Q: What does DFT-r2SCAN give for Ba2SrTeO6 in R-3?
A: The cell volume per atom is 15.9 A^3/atom.